- AlTi₈Sb₂ (space group C2/m, monoclinic), (110) surface, slab thickness = 11.8 Å: HISS work function Φ 3.6 eV
- CaMg5Ag2 (space group Immm), (100) surface, 9.0 Å film: AM05 work function Φ 2.6 eV
- AuPdCa₂, (110) surface slab, thickness of about 10 Å, with substitution of the outermost Ca by Mg: HSE06 (remark: doubtful) work function Φ 3.6 eV
- Cu7In6 (space group R-3m), (10-11) surface, 13.3 Å film: HSE06 work function Φ 4.1 eV
- CuBaSe₂, (001) surface slab, slab thickness of about 9 Å, indexed in the ordered cell, Se atoms nearest the surface replaced with S: LDA work function Φ 4.8 eV
- AgCaSr (space group C2/m, monoclinic), (010) surface, slab thickness = 8.7 Å: HSE06 work function Φ 2.7 eV
- ScIrGa (space group Pnma), (001) surface, 15.0 Å film: r²SCAN work function Φ 4.5 eV
- MoN₂ (space group P6̄m2, hexagonal), (112̄0) surface, slab thickness = 11.5 Å: vdW-DF3-opt1 work function Φ 3.7 eV
- ordered Ba₀.₇₅Sr₀.₂₅ (space group Cmcm, orthorhombic), (001) surface, slab thickness = 3.4 Å: r2SCAN+SOC (remark: doubtful) work function Φ 2.2 eV
- Sc3SeS2 (space group Immm), (001) surface, 16.7 Å film: LDA work function Φ 3.2 eV
- InPtY₂, (110) surface slab, slab thickness of about 10 Å, indexed in the ordered cell, In atoms nearest the surface replaced with Al: rev-vdW-DF2 work function Φ 3.5 eV
- Ta₂CN (space group P3m1, trigonal), (112̄0) surface, slab thickness = 8.1 Å: PBEsol work function Φ 4.2 eV
- PtHfSr (space group P4/nmm, tetragonal), (100) surface, slab thickness = 7.0 Å: PBEsol work function Φ 3.2 eV
- Sc4InGaN2 (space group P-6m2), (11-20) surface, 8.0 Å film: r²SCAN work function Φ 2.9 eV
- Sn₂CuBa (space group Cmcm, orthorhombic), (001) surface, slab thickness = 4.6 Å: vdW-DF-C09 work function Φ 3.2 eV
- Bi2Te3, neutral Bi vacancy (6-fold site) in a sheet, 30-atom cell: BLYP (remark: doubtful) work function Φ 3.7 eV
- Au5Cu, (010) film, about 8 Å thick ({11-20} on the underlying hexagonal axes), with Ag for the outermost Au: PBEsol work function Φ 4.4 eV
- TaNi4Ga (space group C2/m), (010) surface, 11.7 Å film: r2SCAN+rVV10 work function Φ 4.7 eV
- Al₃Zn₄ (space group P6₃/m, hexagonal), (0001) surface, slab thickness = 11.5 Å: PBEsol work function Φ 4.1 eV
- Hf₃Mg₅ (space group P4/mmm, tetragonal), (110) surface, slab thickness = 6.6 Å: WC work function Φ 3.0 eV
- Ta2Co3Cu3 (space group Cm), (010) surface, 7.2 Å film: PBEsol work function Φ 4.6 eV
- Ta₃Hf₂Si₄ (space group P2₁/c, monoclinic), (100) surface, slab thickness = 12.8 Å: PBEsol work function Φ 4.7 eV
- AlSr₂O₄ (space group I4/mmm, tetragonal), (001) surface, slab thickness = 12.4 Å: HSE06 work function Φ 4.7 eV
- Sn₂Nb (space group I4/mcm, tetragonal), (101) surface, slab thickness = 8.6 Å: r²SCAN work function Φ 4.4 eV